Simulation summary

niobium (Nb) (space group Im-3m), (001) facet, 8.2-Å-thick slab by WC (remark: doubtful) => density of states within about 0.2 eV of the Fermi energy 0.896 states/eV per atom
W2PtCuAl8 (space group P4/mmm), neutral W vacancy (next to 8 Al and 2 Pt), 24-atom cell, from the pure elements by SCAN (remark: doubtful: it includes the strain energy of another functional's geometry) => ΔE_f 2.4 eV
Ge13Si (space group R3m) by GGA-PBEsol => Voigt–Reuss–Hill shear modulus 47.88 GPa, Young's modulus E in the Hill approximation 116.6 GPa, C11 137.8 GPa, C12 37.10 GPa, C13 30.86 GPa
B20 SnRh by GGA-PBEsol (remark: doubtful) => density of states within about 0.2 eV of the Fermi energy 0.242 states/eV per atom
PbSiGe2 (space group Cm) by DFT-LDA => density of states within about 0.4 eV of the Fermi energy 0.084 states/eV per atom
O3-type sodium cobalt oxide(11-20), 8.7-Å-thick slab by PET-OMat-S (machine-learned potential) => surface energy per unit area 1.1 J m⁻²
Al4CuAu (space group Cccm), neutral point defect V_Au, pure-element reservoirs, 36-atom supercell by WC (remark: doubtful: it includes the strain energy of another functional's geometry) => ΔE_f 1.4 eV
TiLa2ZnO6 (space group R-3), neutral point defect Zn_La, calculated in a cell of 30 atoms by HSE06 hybrid DFT (remark: doubtful) => M_tot per cell 1 Bohr magnetons
AlCoAg(110) (space group I4mm), 12.2-Å-thick slab by r2SCAN meta-GGA => surface energy per unit area 1.7 J m⁻²
PtHfSi(110) (space group F-43m), 10.8-Å-thick slab by GGA-PBE (remark: doubtful: the gap is so narrow that the bands may be crossed or inverted) => theoretical direct band gap 0.276 eV
CdI2-type germanium diiodide, two-dimensional structure, layer count 3 by GGA-PBE => ionization potential 5.8 eV
marcasite FeTe2 (space group Pnnm), (010) surface, 15.6 Å film by GGA-PBEsol (remark: doubtful) => DOS at the Fermi level 0.564 states/eV per atom
Ga3AlAs2P2 (space group Cmm2) by GGA-PBEsol (remark: doubtful) => average high-frequency dielectric constant 11.20, directionally averaged long-wavelength refractive index 3.346
sodium tetrachlorobismuthate (NaBiCl4) (space group C2/m), two-dimensional structure, layer count 2 by HSEsol => theoretical direct band gap 3.803 eV
MoWNbC3(010) (space group Amm2), 7.4-Å-thick slab by GGA-PBEsol => theoretical VBM–CBM gap 0.0 eV
NbSnS3Se (space group P3m1), neutral S vacancy (site 1 of 3), 24-atom cell, from the pure elements by PET-OMat-S (machine-learned potential) (remark: doubtful: it includes the strain energy of another functional's geometry) => ΔE_f 1.3 eV
RuMoRbAs2(100) (space group I-4m2), 5.8-Å-thick slab by GGA-PBE => density of states within about 0.2 eV of the Fermi energy 1.098 states/eV per atom
ordered Ag2Se0.5Te0.5(010) (space group Pc), 8.7-Å-thick slab by r2SCAN meta-GGA => surface energy per unit area 0.4 J m⁻²
Nb3Ga2AlN8 (space group Pm) by GGA-PBE => average volume per atom 14 A^3/atom
ordered InSe0.5S0.5 (space group P3m1), two-dimensional structure, number of layers: 1 by PBEsol+D3(BJ) => theoretical direct band gap 1.707 eV
KCs3P2O6F2 (space group Pmn2_1) by LAK => m_e* 0.46 mₑ
Ga2AlPSb2 (space group P3m1) by DFT-LDA => density of states within about 0.4 eV of the Fermi energy 0.056 states/eV per atom
Mo4Se4TeS3 (space group Cm), point defect As_Se (site 1 of 4), on 1 of 8 sublattice sites by PBE+D3(BJ) => lattice parameter a 25.45 Å, unit-cell edge length b 3.269 Å, lattice parameter c 5.642 Å, mean dopant–neighbour distance over the 3 closest atoms 2.509 Å, relative change in volume per atom -1.680 %
TaW2 (space group Fmmm), (001) surface, 6.8 Å film by PW91 (remark: doubtful: it includes the strain energy of another functional's geometry) => surface energy per unit area 3.2 J m⁻²
Sn2Si2Ge3C(010) (space group Cm), 9.7-Å-thick slab by r2SCAN meta-GGA => density of states within about 0.2 eV of the Fermi energy 0.272 states/eV per atom
SnPbGe6S3Se5, sheet by r2SCAN meta-GGA (remark: doubtful: it relaxed to a cell whose proportions differ from the given one's by over 8%) => m_e* 0.38 mₑ
zinc-blende Si0.5Ge0.5 (space group F-43m) by GGA-PBE => average volume per atom 22 A^3/atom
MoTiSi4(001) (space group P2/c), 8.9-Å-thick slab by DFT-LDA => E_vac − E_F 4.8 eV
Sn2CGe(11-20) (space group R3m), 3.9-Å-thick slab by MACE-MPA-0 (machine-learned potential) => surface energy per unit area 0.6 J m⁻²
LaSi2NbO8 (space group I-4m2) by MACE-MPA-0 (machine-learned potential) => softest optical mode frequency at q = 0 (negative if unstable) 103.1 cm⁻¹
ordered Ba0.5Sr0.5Mg (space group Cm) by PET-MAD-S 1.6 (machine-learned potential) => ΔH_f 0.0 eV/atom
hexagonal Rb3Sb (space group P63/mmc), (0001) surface, 22.3 Å film by revPBE+D3(BJ) => theoretical VBM–CBM gap 0.3 eV; vs experiment: Rb3Sb (cubic): band gap 1.0 eV (p-type photocathode)